Calculated properties

| Compound | Symmetry | Case | experiment | Theory | Remark | Ionization potential (IP) [eV] |
|---|---|---|---|---|---|---|
| ScInAl2N4 | P3m1 | (11-20)-oriented surface, 8.3 Å film | - | B3LYP | - | 5.5 |
| Al4Ga2Se5S | - | sheet | - | PW91 | - | 6.0 |
| MoSeTe | R3m | isolated sheet, 1 layer | - | DFT-LDA | doubtful | 5.6 |
| hafnium titanate | I4_1md | (110)-oriented surface, 9.4 Å film | - | DFT (PBEsol) | - | 7.6 |
| Y2Sc2InN5 | C2/m | (100)-oriented surface, 14.4 Å film | - | HSE06 hybrid DFT | - | 3.1 |
| aluminum tantalate | C2/c | (010)-oriented surface, 10.0 Å film | - | DFT (PBEsol) | - | 7.0 |
| BiSbTe3 | R3m | sheet, 3 layers | - | PBE+D3(BJ) | doubtful | 4.7 |
| Ga5AlN6 | P31m | (10-10)-oriented surface, 14.3 Å film | - | HSE06@PBE | - | 6.8 |
| Janus SnSSe | P3m1 | sheet, 3 layers | - | HSEsol | doubtful | 6.9 |
| alpha-mercuric iodide | P4_2/nmc | isolated sheet, 3 layers | - | r²SCAN+D3(BJ) | - | 6.3 |
| pyrite FeS2 | Pa-3 | (001) surface, 8.0 Å film | - | DFT (PBEsol) | doubtful | 4.9 |
| RbLaO2 | R-3m | (11-20)-oriented surface, 7.5 Å film | - | PBE+D3 | - | 3.2 |
| wurtzite BP | P63mc | (11-20) surface, 14.4 Å film | - | PBE+D4 | - | 5.3 |
| Zn2SSe | R3m | (11-20) surface, 7.8 Å film | - | DFT (PBE) | - | 5.8 |
| cadmium chloride | R-3m | isolated sheet, 2 layers | - | DFT-LDA | - | 8.1 |
| chromium sulfide bromide | Pmmn | isolated sheet, 2 layers | - | r2SCAN meta-GGA | - | 6.4 |
| SnCd2F6 | I4/mmm | (100)-oriented surface, 5.9 Å film | - | DFT (PBE) | - | 5.8 |
| Bi3SbTe6 | Pm | isolated sheet, 2 layers | - | rev-vdW-DF2 | - | 5.2 |
| zinc-blende ZnO | - | (110)-oriented surface, 4.8 Å film | ZnO (P63mc): ionisation energy 7.82 eV (photoemission threshold) | PBEsol+D3 | - | 5.6 |
| wurtzite magnesium telluride | - | (10-10)-oriented surface, 8.0 Å film | - | PW91 | - | 5.9 |
| ilmenite-type LiNbO3 | R-3 | (0001) surface, 18.9 Å film | - | DFT (PBE) | - | 6.9 |
| SnO2 | P63mc | sheet, 1 layer | SnO2 (P42/mnm): ionisation energy 7.9 eV | DFT-LDA | - | 8.7 |
| PbCdTe2 | R-3m | (11-20) surface, 11.2 Å film | - | r²SCAN+rVV10 | - | 4.8 |
| Rb4HCl3 | P4/mmm | (110)-oriented surface, 12.9 Å film | - | DFT (PBEsol) | - | 3.9 |